Computed values

Compound; Space group; Case; Theory; Remark; Result
adsorbate-free ZrN(100); -; ordered monolayer of the amine C8H19N (R-NH2 → RNH2*, R = octyl), 3.82 molecules per nm², 2 per cell; optB88-vdW on rev-vdW-DF2 geometries; "this kind of calculation missed its lab check; such changes were mostly too negative; noisy by about 0.05 eV; its size may be too small, as electrons can leak through the layer"; overlayer-induced change in work function ΔW -1.10 eV
MgO; Fm-3m; Sc on Mg's site next to a vacancy of O, in its lowest form at each charge; HSE06 hybrid DFT; "the pair may not be bound; the supercell may bias an open shell's anisotropy; not checked against measurements"; "E_f(strained) − E_f(unstrained) for q = +2 at EF = E_VBM, hydrostatic ΔV/V0 = -1.5% 130 meV; E_f(strained) − E_f(unstrained) for q = +2 at EF = E_VBM, hydrostatic ΔV/V0 = +1.5% -128 meV; formation energy shift for q = +2 at EF = EV under -2% in-plane biaxial strain on (001), energetically preferred orientation 326 meV; formation energy shift for q = +2 at EF = EV under +2% in-plane biaxial strain on (001), energetically preferred orientation -191 meV; ΔE_form (-1% strain, uniaxial stress ∥ [110], q = +2, EF at VBM, most stable orientation) 118 meV; ΔE_form (+1% strain, uniaxial stress ∥ [110], q = +2, EF at VBM, most stable orientation) 31 meV"